Simulation summary

According to DFT-r2SCAN, an Al substitutional on As (AlAs) in ScPd5As (#123) (1 out of 4) has a substitution energy of -0.81 eV.
At the DFT-HSE06 level, Li substituting for Cu (14-fold site) in Cu17In2 (R-3m) (1 in 34) shows a substitution energy of -0.49 eV.
According to rMS-RPBEl, O substituting for C (next to 6 Zr) in Hf3Zr3C2N4 (P3m1) (1 in 6) (remark: doubtful: it includes the strain energy of another functional's geometry) has a substitution energy of -3.04 eV.
At the PET-OMat-S (machine-learned potential) level, a Se substitutional on As (SeAs) in InGa3P2As2 (#38) (1 out of 8) shows a substitution energy of -0.25 eV.
At the MS-PBEl level, a Br substitutional on Se (BrSe) in Ti3NSe (#63) (1 out of 6) (remark: doubtful: it includes the strain energy of another functional's geometry) shows a substitution energy of 2.44 eV.
According to DFT-HSE06, a Pd substitutional on vanadium (Pd_V) in pyrochlore Y2V2O7 (1 out of 8) (remark: doubtful: it includes the strain energy of another functional's geometry) has a substitution energy of 6.65 eV.
According to PBEsol+D3, a Si substitutional on Al (SiAl) (site 1 of 2) in Ga3Al2BAs6 (#156) (1 out of 6) (remark: doubtful: it includes the strain energy of another functional's geometry) has a substitution energy of 1.54 eV.
At the vdW-DF-cx level, Cu substituting for Ti (15-fold site) in Ti5Ge3 (P63/mcm) (1 in 20) (remark: doubtful: it includes the strain energy of another functional's geometry) shows a substitution energy of 1.82 eV.
At the DFT-PBEsol level, an In substitutional on Sb (InSb) (4-fold site) in LaCuPdSb2 (#67) (1 out of 12) shows a substitution energy of 0.04 eV.
At the vdW-DF2 level, a Cl substitutional on P (ClP) (6-fold site) in TiCo6P4 (#187) (1 out of 12) (remark: doubtful: it includes the strain energy of another functional's geometry) shows a substitution energy of 1.94 eV.
At the MACE-MPA-0 (machine-learned potential) level, a Zn substitutional on Al (ZnAl) in TaW6Al (#123) (1 out of 4) shows a substitution energy of 0.75 eV.
At the MACE-MPA-0 (machine-learned potential) level, a Se substitutional on Cl (SeCl) (2-fold site) in tetragonal perovskite CsSrCl3 (1 out of 18) shows a substitution energy of 2.60 eV.
According to r2SCAN+rVV10, a Cr substitutional on vanadium (Cr_V) (site 1 of 4) in ordered Zr0.25Ti0.75V2 (#156) (1 out of 24) has a substitution energy of -0.12 eV.
At the DFT-r2SCAN level, an Ir substitutional on Sn (IrSn) in Cu2ZnSnSe4 (#121) (1 out of 4) shows a substitution energy of 2.04 eV.
At the r2SCAN+SOC level, Lu substituting for Sr in SrCuAs (I41md) (1 in 10) (remark: doubtful: it includes the strain energy of another functional's geometry) shows a substitution energy of 0.53 eV.
At the DFT-HSE06 level, Cd substituting for Mg (site 2 of 3) in BaCa2Mg9 (C2/m) (1 in 27) (remark: doubtful: it includes the strain energy of another functional's geometry) shows a substitution energy of -0.38 eV.
According to TM, a Sn substitutional on Al (SnAl) in SrGaAlS4 (#125) (1 out of 4) (remark: doubtful: it includes the strain energy of another functional's geometry) has a substitution energy of 3.24 eV.
At the TM level, an In substitutional on Ge (InGe) in wurtzite-stannite Cu2HgGeS4 (#31) (1 out of 4) (remark: doubtful: it includes the strain energy of another functional's geometry) shows a substitution energy of -0.01 eV.
According to DFT-HSE06, As substituting for P (site 4 of 4) in Zr7P4 (P-1) (1 in 16) has a substitution energy of 0.44 eV.
According to DFT-r2SCAN, a Sn substitutional on Tl (SnTl) in PdAgTl2Cl6 (#225) (1 out of 8) (remark: doubtful) has a substitution energy of 1.08 eV.
At the DFT-HSE06 level, a Mo substitutional on Nb (MoNb) (site 3 of 4) in Nb4IrPd3Si4 (#6) (1 out of 8) shows a substitution energy of 1.14 eV.
According to PET-OMat-S (machine-learned potential), a Hf substitutional on Co (HfCo) in B20 CoSi (#198) (1 out of 16) has a substitution energy of 2.88 eV.
According to optPBE-vdW, a F substitutional on O (FO) in Ca4AsBiO (#107) (1 out of 5) (remark: doubtful: it includes the strain energy of another functional's geometry) has a substitution energy of 1.11 eV.
At the DFT-HSE06 level, an Ag substitutional on Mg (AgMg) in Mg4YPt2 (#136) (1 out of 32) shows a substitution energy of 0.31 eV.
At the vdW-DF-cx level, a Co substitutional on Ti (CoTi) in Ti2AlC MAX phase (1 out of 16) (remark: doubtful: it includes the strain energy of another functional's geometry) shows a substitution energy of 2.26 eV.
According to optB88-vdW, Ca substituting for La in SrLaCu2Sb2 (P-3m1) (1 in 4) (remark: doubtful: it includes the strain energy of another functional's geometry) has a substitution energy of 0.43 eV.
At the PET-OMat-S (machine-learned potential) level, a Hf substitutional on Ta (HfTa) (site 1 of 2) in TiTaC (#160) (1 out of 8) shows a substitution energy of -0.04 eV.
At the DFT-r2SCAN level, a P substitutional on Ga (PGa) in Ga2S2Te (#109) (1 out of 12) shows a substitution energy of 2.70 eV.
According to MACE-MPA-0 (machine-learned potential), Hf substituting for Ti in MgTiCu4 (F-43m) (1 in 4) has a substitution energy of -0.50 eV.
According to rev-vdW-DF2, a Bi substitutional on Sn (BiSn) in CrSnO2 (#194) (1 out of 8) (remark: doubtful: it includes the strain energy of another functional's geometry) has a substitution energy of 0.73 eV.
According to r2SCAN+D3(BJ), an In substitutional on Al (InAl) in cubic Laves phase LaAl2 (#227) (1 out of 16) has a substitution energy of -0.03 eV.
According to r2SCAN+D3(BJ), an I substitutional on Te (ITe) in tetradymite (Bi2Te2S) (#166) (1 out of 14) has a substitution energy of 0.10 eV.